First-principles data

r²SCAN+rVV10 run on In5RbBr6 (C2/m, monoclinic) finished: formation energy = -0.88 eV/atom
r2SCAN run on CoMgLa4 (F-43m, cubic) finished: formation energy = -0.06 eV/atom
r²SCAN+rVV10 run on NpKCl6 (P-31c, trigonal) finished: formation energy = -1.99 eV/atom
r2SCAN run on Ga2CaGe2 (P-3m1, trigonal) finished: formation energy = -0.37 eV/atom
r2SCAN run on FeHfAs (P4/nmm, tetragonal) finished: formation energy = -0.68 eV/atom
r²SCAN+rVV10 run on CH5PO3N2 (P-1, triclinic) finished: formation energy = -0.96 eV/atom
r2SCAN run on KAsH (C2/m, monoclinic) finished: formation energy = -0.37 eV/atom
r2SCAN run on K4BaNp3O12 (Im-3m) finished: formation energy = -2.85 eV/atom
r2SCAN run on PbAgY (P-62m, hexagonal) finished: formation energy = -0.50 eV/atom
r²SCAN+rVV10 run on Zr3Pb2S8 (C2/m, monoclinic) finished: formation energy = -1.43 eV/atom
r2SCAN run on Au3Ba2Si (Pmm2, orthorhombic) finished: formation energy = -0.72 eV/atom
r2SCAN run on Y2AlGe3 (Pnma) finished: formation energy = -0.71 eV/atom
r2SCAN run on CaAgAl (P-6m2) finished: formation energy = -0.29 eV/atom
r2SCAN run on RbCu(SO4)2 (P-1) finished: formation energy = -1.41 eV/atom
r²SCAN+rVV10 run on Cs2KTlCl4 (P2/m) finished: formation energy = -2.01 eV/atom
r2SCAN run on FeMn5Ta6 (Immm, orthorhombic) finished: formation energy = -0.10 eV/atom
r2SCAN run on CaCuSi2 (P21/m) finished: formation energy = -0.43 eV/atom
r²SCAN+rVV10 run on NbRb6I12 (R-3, rhombohedral) finished: formation energy = -1.11 eV/atom
r2SCAN run on Zr3Co2RhGa3 (P-62m) finished: formation energy = -0.65 eV/atom
r2SCAN run on AuPt2Mn (P4/mmm, tetragonal) finished: formation energy = -0.41 eV/atom
r²SCAN+rVV10 run on InCdRbCl6 (P312, trigonal) finished: formation energy = -1.66 eV/atom
r2SCAN run on RhTa2Ti3 (Cmmm, orthorhombic) finished: formation energy = -0.24 eV/atom
r²SCAN+rVV10 run on CsPaSb2 (R-3m) finished: formation energy = -0.61 eV/atom
r²SCAN+rVV10 run on vacancy-ordered double perovskite cesium hexabromopalladate finished: formation energy = -1.19 eV/atom
r²SCAN+rVV10 run on IrBa8O2 (C2/m, monoclinic) finished: formation energy = -1.08 eV/atom
r²SCAN+U run on Mn2Yb2O7 pyrochlore finished: formation energy = -2.73 eV/atom
r2SCAN run on Ni2Ta3Zr (Fmm2, orthorhombic) finished: formation energy = -0.22 eV/atom
r²SCAN+rVV10 run on Cs5P5Se12 (P-4, tetragonal) finished: formation energy = -0.75 eV/atom
r2SCAN run on Ga2Ru2Sc (P4/mbm, tetragonal) finished: formation energy = -0.53 eV/atom
r2SCAN run on CaY2GaN (P4/mmm) finished: formation energy = -1.05 eV/atom
r²SCAN+U run on RbCuCrF6 (C2) finished: formation energy = -2.70 eV/atom
r2SCAN run on Na2TaPN4 (I-4) finished: formation energy = -0.93 eV/atom